Calculated properties

hydroxylated α-cristobalite SiO2(101) (single silanols, 4.9 OH/nm²), band of the Si-O stretch of OH bonded to Si (mixed with the bend of OH bonded to Si; motion of the slab's own bonds; 8 modes per cell) at the reacting site before the step O-H* + MoCl5 → O-MoCl4* + HCl, 1.6 nm² surface cell by DFT (PBEsol) (remark: not checked against measurements; rough, from few k-points) -> IR intensity per cell summed over both in-plane directions 960 km/mol